Cr(CO)₆ adsorbed on single-layer MoS₂ without a substrate (molecular adsorption, coverage 0.72 nm⁻²) was studied in rev-vdW-DF2//r2SCAN+rVV10 (remark: not checked against measurements), where its adsorption energy (negative if bound) equals -0.32 eV.